First-principles data

Crystal; Case; Functional; Remark; Infrared intensity (per cell, summed over both in-plane directions) [km/mol]
otherwise H-terminated Si(110); "band of the bend of SiH bonded to three Si (mixed with the bend of SiH bonded to Ge and two Si; one mode per cell) beside the reacting site before the step SiH2Cl2(g) → SiHCl2* + H* (at two bonded surface atoms (bare Ge and bare Ge)), supercell cross-section 1.3 nm²"; PBEsol; "not checked against measurements; rough, from few k-points"; 210